DFT results

Sn₂CoMn [Fm-3m], Pb(Sn), 25% Pb-doped
functional: r²SCAN
remark: not the ground state
DOS within ~0.4 eV of EF: 0.654 states/eV per atom
near-EF spin polarization: -34.82 %
cell spin magnetic moment: 10.5 Bohr magnetons
maximum atom-resolved spin moment: 3.934 Bohr magnetons